First-principles data

crystal	space group	functional	result
orthorhombic LiNaO7P2Zn	C222_1	r2SCAN shifted to the HSE06 gap	long-wavelength index of refraction 1.56; electronic contribution to the dielectric constant 2.42; refractive index n (λ = 589 nm) 1.57; optical anisotropy Δn in the long-wavelength limit 0.016; optical birefringence at 589 nm 0.016; Abbe number (νd) 78
trigonal BiCl6KPb	P-31c	r2SCAN+rVV10 shifted to the HSE06 gap	long-wavelength index of refraction 1.89; electronic contribution to the dielectric constant 3.58; refractive index n (λ = 589 nm) 1.95; optical anisotropy Δn in the long-wavelength limit 0.041; optical birefringence at 589 nm 0.046; Abbe number (νd) 21
monoclinic Br4CrH	C2/c	r2SCAN+U+rVV10 shifted to the HSE06 gap	long-wavelength index of refraction 1.99; electronic contribution to the dielectric constant 3.96; refractive index n (λ = 589 nm) 2.10; optical anisotropy Δn in the long-wavelength limit 0.181; optical birefringence at 589 nm 0.189; Abbe number (νd) 10
triclinic C24H22O12P4Rb2	P-1	r2SCAN+rVV10 shifted to the HSE06 gap	long-wavelength index of refraction 1.80; electronic contribution to the dielectric constant 3.26; refractive index n (λ = 589 nm) 1.87; optical anisotropy Δn in the long-wavelength limit 0.359; optical birefringence at 589 nm 0.456; Abbe number (νd) 15
TaNbO5	P21/c	r2SCAN shifted to the HSE06 gap	long-wavelength index of refraction 1.94; electronic contribution to the dielectric constant 3.78; refractive index n (λ = 589 nm) 2.01; optical anisotropy Δn in the long-wavelength limit 0.031; optical birefringence at 589 nm 0.032; Abbe number (νd) 21
rhombohedral As2CuK5	R-3m	r2SCAN+rVV10 shifted to the HSE06 gap	long-wavelength index of refraction 2.42; electronic contribution to the dielectric constant 5.86; refractive index n (λ = 589 nm) 2.92; optical anisotropy Δn in the long-wavelength limit 0.382; optical birefringence at 589 nm 0.748; photon energy at which the direct absorption coefficient reaches 1 μm⁻¹ 2.14 eV
cubic GdKO6RaW	F-43m	r2SCAN shifted to the HSE06 gap	long-wavelength index of refraction 2.08; electronic contribution to the dielectric constant 4.32; refractive index n (λ = 589 nm) 2.14; Abbe number (νd) 24; photon energy at which the direct absorption coefficient reaches 1 μm⁻¹ 4.13 eV; calculated blueshift of the absorption onset from the bandgap 0.28 eV
Sr5Ca3Te8	R-3m	r2SCAN+rVV10 shifted to the HSE06 gap	long-wavelength index of refraction 2.37; electronic contribution to the dielectric constant 5.62; refractive index n (λ = 589 nm) 2.54; optical anisotropy Δn in the long-wavelength limit 0.001; optical birefringence at 589 nm 0.002; photon energy at which the direct absorption coefficient reaches 1 μm⁻¹ 3.22 eV
trigonal AgCl6KTe	P312	r2SCAN shifted to the HSE06 gap+SOC	long-wavelength index of refraction 1.96; electronic contribution to the dielectric constant 3.82; refractive index n (λ = 589 nm) 2.05; optical anisotropy Δn in the long-wavelength limit 0.054; optical birefringence at 589 nm 0.074; Abbe number (νd) 13
C20H10Br2N2	C2/c	r2SCAN+rVV10 shifted to the HSE06 gap	long-wavelength index of refraction 2.07; electronic contribution to the dielectric constant 4.30; refractive index n (λ = 589 nm) 2.28; optical anisotropy Δn in the long-wavelength limit 0.862; optical birefringence at 589 nm 1.176; photon energy at which the direct absorption coefficient reaches 1 μm⁻¹ 2.37 eV
monoclinic Cu3Se2Tl	C2/m	r2SCAN shifted to the HSE06 gap	long-wavelength index of refraction 3.50; electronic contribution to the dielectric constant 12.3; refractive index n (λ = 589 nm) 4.04; optical anisotropy Δn in the long-wavelength limit 0.203; optical birefringence at 589 nm 0.359; photon energy at which the direct absorption coefficient reaches 1 μm⁻¹ 1.09 eV
TlS3Cl	P-1	r2SCAN+rVV10 shifted to the HSE06 gap	long-wavelength index of refraction 2.30; electronic contribution to the dielectric constant 5.28; refractive index n (λ = 589 nm) 2.43; optical anisotropy Δn in the long-wavelength limit 0.451; optical birefringence at 589 nm 0.554; Abbe number (νd) 12